B2GP-PLYP-D3(BJ)//ωB97X-D3(BJ) run on gaseous RhI2, name: rhodium diiodide (remark: not checked against measurements; a ground state's spin is unsure) finished: first vertical ionization energy = 8.88 eV, ionization energy (adiabatic, cation rearranged) = 8.60 eV, EA_ad = 3.69 eV
optB88-vdW on rev-vdW-DF2 geometries run on pristine m-WO₃(001), ordered monolayer of the thiol C12H26S (R-SH → RS* + H*, R = dodecyl, H* on a surface anion), 1.84 molecules per nm², 1 per cell (remark: this kind of calculation missed its lab check; such changes were mostly too negative; protons moved, so the layer isn't quite the equation's product) finished: work function shift relative to the uncoated surface, from the vacuum potential step in the absence of band bending = -1.21 eV
CCSD(T)//ωB97X-D3(BJ) run on gas-phase dissociative ionization e⁻ + SbHMe2 → SbHMe + CH3⁺ + 2 e⁻ (remark: not checked against measurements) finished: minimum energy thermochemically required for the reaction at 0 K = 12.23 eV
HSE06-D3(BJ)//r2SCAN+rVV10 run on Si(111) with one H on each top Si atom, etch step (*Si)GeH(OH)2 + HF(g) → *SiH + GeHF(OH)2(g) (HF breaking the last Ge-Si back bond), 1.15 nm² cell (remark: r2SCAN+rVV10 missed its lab check on barriers) finished: activation energy from the adsorbed state = 2.09 eV, transition-state energy vs. reactants at infinite separation = 1.58 eV, backward barrier from the adsorbed product state = 1.89 eV